Computed values

* spinel manganese(IV) oxide, neutral vacant Mn site (Va<sub>Mn</sub>), 24-atom supercell, O-rich conditions: LDA (remark: not the ground state; doubtful: it includes the strain energy of another functional's geometry) formation energy E<sub>f</sub> 1.7 eV